Calculated properties

LiRh3 [Imm2]
functional: r²SCAN + spin-orbit coupling
remark: not checked against measurements
Sharvin conductance per unit area through the (001) plane: 1.01 ×10¹⁵ S/m²
Sharvin conductance per unit area through the (100) plane: 1.38 ×10¹⁵ S/m²
Sharvin conductance per unit area through the (010) plane: 0.768 ×10¹⁵ S/m²
Sharvin conductance per unit area through the (110) plane: 1.36 ×10¹⁵ S/m²
Sharvin conductance per unit area through the (101) plane: 1.30 ×10¹⁵ S/m²
Sharvin conductance per unit area through the (011) plane: 0.997 ×10¹⁵ S/m²

orthorhombic Co1 Si2 Y1 [Cmcm]
functional: r2SCAN
remark: not checked against measurements
Sharvin conductance per unit area through the (001) plane: 0.752 ×10¹⁵ S/m²
Sharvin conductance per unit area through the (100) plane: 0.622 ×10¹⁵ S/m²
Sharvin conductance per unit area through the (010) plane: 0.319 ×10¹⁵ S/m²
Sharvin conductance per unit area through the (110) plane: 0.611 ×10¹⁵ S/m²
Sharvin conductance per unit area through the (101) plane: 0.697 ×10¹⁵ S/m²
Sharvin conductance per unit area through the (011) plane: 0.737 ×10¹⁵ S/m²

C14 YOs<sub>2</sub> [P6<sub>3</sub>/mmc]
functional: RPBE
remark: not checked against measurements; the lattice has imaginary phonons at 295 K in one or more functionals
Sharvin conductance per unit area through the (0001) plane: 0.873 ×10¹⁵ S/m²
Sharvin conductance per unit area through the (10-10) plane: 0.583 ×10¹⁵ S/m²
Sharvin conductance per unit area through the (11-20) plane: 0.592 ×10¹⁵ S/m²
Sharvin conductance per unit area through the (10-11) plane: 0.706 ×10¹⁵ S/m²
average Sharvin conductance per unit area over all plane orientations: 0.728 ×10¹⁵ S/m²